compound  symmetry  system  method  remark  result
Nb2Sn3  Cmce  (110) surface, 11.2 Å film  PET-MAD-S 1.6 (machine-learned potential)  -  surface energy per unit area 1.15 J/m^2
In2TeSe  R-3m, #166  V_In (q = 0) defect, 28-atom cell  DFT (LDA)  -  D(E) averaged from about 0.4 eV below to about 0.4 eV above E_F 0.416 states/eV per atom
5H-CaAlSi  -  Ge_Si defect (site 3 of 3), 1 in 20  DFT (LDA)  -  D(E) averaged from about 0.4 eV below to about 0.4 eV above E_F 0.347 states/eV per atom
FrGaP  Immm  Si substituting for P, 25% Si  SCAN+rVV10  -  D(E) averaged from about 0.4 eV below to about 0.4 eV above E_F 0.302 states/eV per atom
KOsF6 (potassium hexafluoroosmate(V))  R-3m, #166  -  DFT-HSE06  -  maximum spin magnetic moment on a single atom 1.484 Bohr magnetons; median ħω of optical transitions 10.98 eV
CaAg2GeSi  I4mm, #107  Si_Ge (q = 0) defect, 25-atom cell, from the pure elements  WC  doubtful: it includes the strain energy of another functional's geometry  formation enthalpy 0.05 eV
Cs2Ge3Te5  C2/m, #12  (0 1 0) facet, 4.3 Å film  DFT-r2SCAN  -  mean distance to the closest neighbouring atom 2.848 Å; extent of the slab's atomic coordinates along the surface normal 3.357 Å; smallest interatomic separation 2.530 Å
MnGe4Se5  I4, #79  (1 1 0) facet, 12.3 Å film  DFT-r2SCAN  doubtful: it includes the strain energy of another functional's geometry  surface energy per unit area 0.20 J/m^2
SrRh2Ga2  I4/mmm, #139  N_i (q = 0) defect, 25-atom cell, from the pure elements  DFT-PBEsol  -  formation enthalpy 0.63 eV
Sr2MnAsO6  I4/m  N substituting for O (site 1 of 2), 1 in 24  DFT-HSE06  -  calculated HOMO-LUMO gap 0.172 eV; total magnetic moment per cell 15 Bohr magnetons; maximum spin magnetic moment on a single atom 3.648 Bohr magnetons
In3Ga2PAs4  Cm  (010) surface, 6.2 Å film  optPBE-vdW  doubtful: it includes the strain energy of another functional's geometry  surface energy per unit area 0.64 J/m^2
MgNiN  P4/mmm, #123  (1 1 0) facet, 13.2 Å film  DFT-r2SCAN  doubtful  surface energy per unit area 0.90 J/m^2
Ta3Nb2C2N3  P3m1  neutral C-on-N antisite (next to 6 Nb), 40-atom cell  DFT-r2SCAN  -  mean radial displacement of the defect's first coordination shell (positive outward) -0.006 Å; largest displacement of a host atom 0.015 Å
Ca6SeS5  C2/m, #12  -  DFT-HSE06  -  E_form -2.28 eV/atom
Sr2PtIn6  P-3m1, #164  -  DFT-r2SCAN  -  unit cell dimension a 6.514 Å; lattice constant c 6.402 Å; density ρ 7.477 g/cc; mean distance to the closest neighbouring atom 2.930 Å; smallest interatomic separation 2.789 Å
ZrTi2Co6P6  Fmmm, #69  -  optPBE-vdW  -  net magnetic moment μ 0.20 μB per atom
GaCl (gallium monochloride)  C2/m, #12  freestanding sheet, 1 layer  r2SCAN+D3(BJ)  -  mean distance to the closest neighbouring atom 2.404 Å; height difference Δz between the highest and lowest atoms 3.422 Å; unit cell dimension a 4.604 Å; b-axis length 8.438 Å
WMo  Amm2, #38  (0 1 0) facet, 6.7 Å film  DFT-PBEsol  doubtful  D(E) averaged from about 0.2 eV below to about 0.2 eV above E_F 1.023 states/eV per atom
Rb2PtH4  P4_2/mnm, #136  V_Rb (q = 0) defect, 56-atom cell, from the pure elements  r2SCAN+rVV10  -  formation enthalpy 4.36 eV
In3Ga2As3Sb2  Imm2, #44  (1 0 0) facet, 8.6 Å film  SOGGA  -  conduction band minimum below the vacuum level 3.95 eV
In2Ga5P2As5  Cm, #8  V_Ga (q = 0) defect (site 5 of 5), 42-atom cell  DFT-r2SCAN  -  mean radial displacement of the defect's first coordination shell (positive outward) -0.238 Å; largest displacement of a host atom 0.366 Å
Cs2SnBrI3  Immm, #71  V_Sn (q = 0) defect, 35-atom cell  DFT-PBEsol  doubtful  total magnetic moment per cell 0.348 Bohr magnetons; maximum spin magnetic moment on a single atom 0.039 Bohr magnetons
Cd4Hg4S5Te3  Pm  Bi substituting for Te (site 1 of 3), 1 in 6  SCAN+rVV10  doubtful: the moment doesn't fit the electron count, so bands are partly filled on this k-mesh  total magnetic moment per cell 0.651 Bohr magnetons; maximum spin magnetic moment on a single atom 0.116 Bohr magnetons
Pd2AgSb  Fm-3m, #225  -  DFT-HSE06  -  calculated VBM–CBM gap 0.00 eV